fluorinated m-ZrO2(-111) with 18.0 F/nm², reaction Zr(SCH3)2* + F* + CH3SH(g) → Zr(SCH3)3* + HF(g) at a top Zr atom (originally bonded to 6 F; already out on the surface, 6.4 Å from its lattice site), reconstructed surface, 1.33 nm² cell
functional: RPBE//r²SCAN+rVV10
remark: not checked against measurements; a state may be metastable; includes a rearrangement of the surface; the surface has many rebuilt forms, and lower ones may exist; the surface is metastable, as it has a lower form
ligand uptake energy (negative = exothermic): 1.09 eV